Calculated properties

r²SCAN run on Nb4ZnSnC2 (P-6m2) finished: Drude plasma frequency = 3.92 eV, √⟨v_F²⟩ = 4.21 ×10⁵ m/s, ρλ = 14.6 ×10⁻¹⁶ Ω m², min. plasma freq. = 3.22 eV, Drude plasma energy (maximum over directions) = 4.23 eV, resistivity–mean free path product along the best axis = 13.5 ×10⁻¹⁶ Ω m²